Calculations on the (010) facet of Ba3SiI2 in #70 (6.9 Å thin film) with HISS yield an electron affinity of 1.82 eV. With HISS, we obtain for the (110) surface of CaLa4Ag5 in P4/mmm (7.8 Å film) (remark: doubtful: it includes the strain energy of another functional's geometry) an E_surf of 0.78 J m-2. Calculations on a neutral Zn vacancy (site 1 of 2) in CdZn2S3 in R3m (24-atom cell, from the pure elements) with r²SCAN+D3(BJ)-ATM yield an E_form of 4.54 eV. With DFT (LDA), we obtain for LaPd2SbP in P4/nmm (remark: doubtful: it includes the strain energy of another functional's geometry) a formation energy of -1.00 eV atom⁻¹. With DFT (r2SCAN), we obtain for the (010) surface of ScSbTe in Pnma (8.1 Å film) a ⟨dNN⟩ of 2.904 Å, a geometric slab thickness excluding atomic radii of 7.019 Å and a smallest interatomic separation of 2.844 Å. With hybrid DFT (HSE06), we obtain for the point defect Mg_i[0] in ZnHgMgS3 in #156 (supercell size: 48 atoms) a calculated largest Eg near the Fermi energy of 0.725 eV and a calculated HOMO-LUMO gap of 0.725 eV. Calculations on a neutral Ga-on-Al antisite in GaAlSeS in P-3m1 (32-atom cell, from the pure elements) with PET-OMat-S+D3(BJ) (machine-learned potential) yield an E_form of 0.20 eV. With r²SCAN+rVV10, we obtain for PbSnRu in #46 a formation energy of 0.05 eV atom⁻¹.